Q: What does HSE06 give for InTiF5 (0 1 0) in Imm2 (8.9 Å film)?
A: The CBM depth below vacuum is 4.7 eV.

Q: What does HSE06 give for a Na_Ca center in CaPt4Si2 in P4_2/mnm (1 in 4) (remark: doubtful: it includes the strain energy of another functional's geometry)?
A: The substitutional energy is 1.7 eV.

Task: estimate the r2SCAN result for Co7Ni in Fm-3m.
Answer: net spin moment 1.7 Bohr magnetons per atom

Q: What does rVV10 give for an As_S center (site 1 of 4) in W3SnS4Se4 in Pm (1 in 8)?
A: The DOS within ~0.4 eV of EF is 0.385 states/eV per atom.

Q: What does HSE06 give for the (100) surface of GaAl4Sb5 in I-4m2 (4.4 Å film)?
A: The E_vac − E_VBM is 5.5 eV.

Q: What does PET-OMat-S (machine-learned potential) give for CuNiSbS3 in P2_12_12_1?
A: The volume per atom is 19 Å³ per atom.

Task: estimate the vdW-DF3-opt2 result for the (3 1 1) face of auricupride (AuCu3) (4.5 Å film) (remark: doubtful: it includes the strain energy of another functional's geometry).
Answer: specific surface energy 1.6 J/m^2

Task: estimate the PBEsol result for a Ru_V center in CV2 in P-3m1 (1 in 18).
Answer: DOS within ~0.4 eV of EF 0.585 states/eV per atom

Q: What does PBEsol give for a neutral Ru vacancy (11-fold site) in MgRu6As4 in P-6m2 (33-atom cell)?
A: The DOS within ~0.4 eV of EF is 0.694 states/eV per atom.

Q: What does r2SCAN give for a Pb_Al center in AgAlGeO4 in I-4 (1 in 5)?
A: The total spin magnetic moment of the cell is 1 Bohr magnetons and the largest on-site spin moment is 0.147 Bohr magnetons.

Task: estimate the rVV10 result for a Zr_Pt center in PtTe in R-3m (1 in 14).
Answer: DOS within ~0.4 eV of EF 0.533 states/eV per atom

Task: estimate the SOGGA result for TaNb2Co9 (0001) in R-3m (18.5 Å film).
Answer: workfunction 4.8 eV

Task: estimate the r2SCAN+SOC result for a Hf_Sr center (site 1 of 2) in Sr3SbO6 in R-3 (1 in 12).
Answer: DOS within ~0.4 eV of EF 0.614 states/eV per atom

Task: estimate the PBEsol result for Cd3SSeTe (1 0 0) in Imm2 (8.7 Å film).
Answer: CBM depth below vacuum 4.2 eV

Q: What does vdW-DF-cx give for AgP2F12 in P-1?
A: The volume per atom is 12 Å³ per atom.

Task: estimate the rVV10 result for a neutral V_I center (next to 1 Cl and 1 I) in iodine monochloride (ICl) in Cm (32-atom cell, I-rich).
Answer: E_form 1.1 eV

Q: What does PBEsol give for the (10-10) surface of Y2SiSe in R-3m (7.0 Å film)?
A: The specific surface energy is 1.6 J/m^2.

Task: estimate the r2SCAN+rVV10 result for WInO4 (0 1 0) in Cmmm (10.5 Å film).
Answer: DOS within ~0.2 eV of EF 0.570 states/eV per atom

Task: estimate the r2SCAN result for an Au_Pt center in Pt2Si3 in P6_3/mmc (1 in 16).
Answer: substitutional energy 1.9 eV

Task: estimate the PBEsol result for BaGeOsO6 in P312.
Answer: ΔEf -1.8 eV per atom

Q: What does PBEsol give for RuPS (0 0 1) in P2_1/c (10.8 Å film)?
A: The calculated band-gap energy is 0.3 eV.

Q: What does r2SCAN give for V3W6Cr2 in C2/m?
A: The lattice parameter a is 27.46 Å, the cell length b is 4.311 Å, the lattice parameter c is 2.684 Å, the theoretical density is 14.24 g/cc, the nearest-neighbor distance averaged over all atoms is 2.574 Å and the angle β between the conventional lattice vectors a and c is 93.71 deg.

Task: estimate the r2SCAN+rVV10 result for Zr4MnRh3 (1 1 0) in P4/mmm (6.8 Å film) (remark: doubtful).
Answer: DOS within ~0.2 eV of EF 0.722 states/eV per atom

Task: estimate the AM05 result for a slab cut parallel to the (0001) plane of Li2NiO2 (about 10 Å thick).
Answer: largest on-site spin moment 1.489 Bohr magnetons

Task: estimate the HISS result for a (001) film of Y5AuTe4 (about 9 Å thick (on the ordered crystal's own axes), with Gd for the outermost Y).
Answer: calculated band-gap energy 0.0 eV

Task: estimate the PBEsol result for Pt substituting for Pd (site 2 of 3) in La2Pd4AuSb3 in C222 (1 in 12).
Answer: substitutional energy 0.1 eV

Task: estimate the r2SCAN result for a neutral Cl_At center in La2Cl5At in Pm (32-atom cell).
Answer: average outward movement of the atoms coordinating the defect site -0.034 Å and maximum host-atom displacement 0.116 Å

Q: What does HSE06 give for RuBiSb (1 0 0) in P2_1/c (11.4 Å film)?
A: The workfunction is 4.6 eV.

Q: What does LDA give for In2Ga2S5Se (1 0 0) in C2 (13.9 Å film) (remark: doubtful: the cells may differ in a second way, such as a distortion that only some of them made, so their differences needn't come from the stated change)?
A: The CBM depth below vacuum is 5.4 eV.

Q: What does r2SCAN give for Ga2AlPAs2 in Imm2?
A: The volume per atom is 22 Å³ per atom.

Task: estimate the TM result for the (010) surface of Ir2Rh3 in P21/m (5.7 Å film) (remark: doubtful: it includes the strain energy of another functional's geometry).
Answer: specific surface energy 3.2 J/m^2

Task: estimate the r2SCAN result for NiPdPt2Bi4 in P2/m.
Answer: DOS within ~0.4 eV of EF 0.506 states/eV per atom and mixing energy relative to NiPtBi2 and PdPtBi2 in the P-3m1 structure 10.03 meV per atom